First-principles data

MoPt4 (I4/m) by r2SCAN+rVV10 -> D(E) averaged from about 0.2 eV below to about 0.2 eV above E_F 0.863 states/eV per atom
W2Co intermetallic (Cmmm, orthorhombic) by r2SCAN -> D(E) averaged from about 0.2 eV below to about 0.2 eV above E_F 0.874 states/eV per atom
zirconium aluminum nitride Zr2AlN (R3m, rhombohedral), fixed Zr2GaN cell by LAK -> D(E) averaged from about 0.2 eV below to about 0.2 eV above E_F 0.370 states/eV per atom, mean carrier speed at the Fermi energy 5.043 10⁵ m/s
CdPbBi2 intermetallic (I-42d, tetragonal) by OFR2 -> D(E) averaged from about 0.2 eV below to about 0.2 eV above E_F 0.186 states/eV per atom
Mo5W3 (P4/mmm), on the lattice of Ta5W3 by HSE12 -> D(E) averaged from about 0.2 eV below to about 0.2 eV above E_F 0.381 states/eV per atom
2H-Au, starting from hexagonal close packing by rSCAN -> D(E) averaged from about 0.2 eV below to about 0.2 eV above E_F 0.279 states/eV per atom, mean carrier speed at the Fermi energy 13.97 10⁵ m/s
yttrium tantalum nitride YTaN2 (P63/mmc, hexagonal) by TM -> D(E) averaged from about 0.2 eV below to about 0.2 eV above E_F 0.037 states/eV per atom
titanium aluminum silicide TiAl2Si (Cmcm, orthorhombic) by SCAN -> D(E) averaged from about 0.2 eV below to about 0.2 eV above E_F 0.291 states/eV per atom
Y2AuAg intermetallic (Fm-3m, cubic) by r2SCAN -> D(E) averaged from about 0.2 eV below to about 0.2 eV above E_F 0.554 states/eV per atom, mean carrier speed at the Fermi energy 4.972 10⁵ m/s, Drude plasma energy ħω_p averaged over directions 4.477 eV, ρ × λ (directional average) 14.84 10⁻¹⁶ Ω m²
tantalum niobium nitride TaNb2N3 (Cm, monoclinic) by BEEF-vdW -> D(E) averaged from about 0.2 eV below to about 0.2 eV above E_F 0.081 states/eV per atom
TaAuPtNi (I-4m2) by PBEsol -> D(E) averaged from about 0.2 eV below to about 0.2 eV above E_F 0.679 states/eV per atom, mean carrier speed at the Fermi energy 2.794 10⁵ m/s, G_VRH 85.60 GPa, Young's modulus (Voigt–Reuss–Hill average) 230.6 GPa, second-order elastic constant C11 314.0 GPa, second-order elastic constant C12 238.2 GPa
CrMn2Ni intermetallic (Fm-3m, cubic), (001) in-plane biaxial strain of +1.2% by LDA (remark: doubtful) -> D(E) averaged from about 0.2 eV below to about 0.2 eV above E_F 1.342 states/eV per atom, mean carrier speed at the Fermi energy 1.817 10⁵ m/s, degree of spin polarisation around E_F -46.48 %, largest atomic spin magnetic moment 1.878 μB, energy difference ΔE with respect to the unstrained lattice 1.364 meV atom⁻¹, direction-averaged in-plane stress σ_ip (positive for tension) 2.030 GPa